Y(CO3)(OH)·H2O (P21) by r2SCAN+rVV10 -> volumetric mass density 3.17 g/cm^3, energy above the lowest-energy combination of other phases 22 meV per atom, cohesive energy per atom 5.30 eV/atom
Dy$_{2}$MgSi$_{2}$ (P4/mbm, #127) by DFT-r2SCAN -> volumetric mass density 6.25 g/cm^3, energy above the lowest-energy combination of other phases -52 meV per atom, density of states at the Fermi energy 0.28 per eV per atom
CuTa3S6 (P6322) by DFT-r2SCAN -> volumetric mass density 7.45 g/cm^3, energy above the lowest-energy combination of other phases 6 meV per atom, cohesive energy per atom 5.66 eV/atom, density of states at the Fermi energy 0.50 per eV per atom
PdGa$_{5}$ (I4/mcm, #140) by DFT-PBE -> volumetric mass density 7.04 g/cm^3, energy above the lowest-energy combination of other phases -6 meV per atom, cohesive energy per atom 3.05 eV/atom, density of states at the Fermi energy 0.26 per eV per atom
Na2Mn3Cl8 (R-3m) by r2SCAN+U -> volumetric mass density 2.61 g/cm^3, energy above the lowest-energy combination of other phases 1 meV per atom
perovskite HgTiO$_{3}$ (R-3c, #167) by DFT-PBE -> volumetric mass density 8.38 g/cm^3, cohesive energy per atom 4.80 eV/atom
Ir$_{5}$Cu$_{4}$Zn (P4/n, #85) by DFT-PBE -> volumetric mass density 15.67 g/cm^3, energy above the lowest-energy combination of other phases 50 meV per atom, cohesive energy per atom 5.17 eV/atom, density of states at the Fermi energy 0.67 per eV per atom
HgSc2Se4 (No. 227) by r2SCAN+rVV10 -> volumetric mass density 5.66 g/cm^3, energy above the lowest-energy combination of other phases 11 meV per atom, cohesive energy per atom 4.33 eV/atom
KTaI3Cl3 (R3m) by r2SCAN+rVV10 -> volumetric mass density 3.77 g/cm^3, energy above the lowest-energy combination of other phases 68 meV per atom, cohesive energy per atom 3.47 eV/atom
CsCuSe (Cmcm, #63) by DFT-r2SCAN -> volumetric mass density 4.39 g/cm^3, energy above the lowest-energy combination of other phases 65 meV per atom, cohesive energy per atom 3.16 eV/atom
RbLuO$_{2}$ (R-3m, #166) by DFT-r2SCAN -> volumetric mass density 7.42 g/cm^3, energy above the lowest-energy combination of other phases -108 meV per atom, cohesive energy per atom 5.60 eV/atom [measured: density 7.6 g/cm³]
KCuTe (P6$_{3}$/mmc, #194) by DFT-PBE -> volumetric mass density 4.30 g/cm^3, energy above the lowest-energy combination of other phases -22 meV per atom, cohesive energy per atom 2.87 eV/atom